First-principles data

| crystal | space group | case | functional | defect formation energy [eV] |
|---|---|---|---|---|
| LuNaSSe | I41md | neutral antisite S on the Se sublattice (S(Se)), 32-atom supercell, referenced to the pure elements | r²SCAN | -0.40 |